ScMgZnGa (F-43m) by DFT (r2SCAN) => K_0 72 GPa
ZnGa3 (Cmmm) by DFT (r2SCAN) => K_0 64 GPa
Na3Sb3O6(AsO4)2 (No. 14) by DFT (r2SCAN) => K_0 94 GPa
Mn2CoInN (No. 123) by DFT (r2SCAN) => K_0 125 GPa
LaPt3Sb (No. 107) by DFT (r2SCAN) => K_0 135 GPa
ZrCu5Al7 (No. 44) by DFT (r2SCAN) => K_0 131 GPa
VNi6Ge (No. 123) by DFT (r2SCAN) => K_0 224 GPa
BaAg (Cmcm) by DFT (r2SCAN) => K_0 23 GPa
CsLuZnS3 (No. 63) by r²SCAN+rVV10 => K_0 36 GPa
SrAg2GeSe4 (I222) by r²SCAN+rVV10 => K_0 44 GPa
Sc2Cu4Ga3Al (P-4m2) by DFT (r2SCAN) => K_0 109 GPa
LiV(PO4)F (No. 2) by r²SCAN+U => K_0 88 GPa
MgAg4Al2 (R-3m) by DFT (r2SCAN) => K_0 76 GPa
HfTiSnO6 (P42nm) by DFT (r2SCAN) => K_0 222 GPa
Ca2Pt4InGa3 (No. 115) by DFT (r2SCAN) => K_0 114 GPa
FrVOCl4 (No. 5) by r²SCAN+U+rVV10 => K_0 13 GPa